Q: What does time-dependent LDA give for tetragonal In₂TaCl₆ in I4/mmm?
A: The TDDFT principal electron energy-loss peak position is 20.1 eV.

Task: estimate the time-dependent r2SCAN result for tetragonal TcIr₃PtBe₃ in P4mm.
Answer: TDDFT principal electron energy-loss peak position 28.2 eV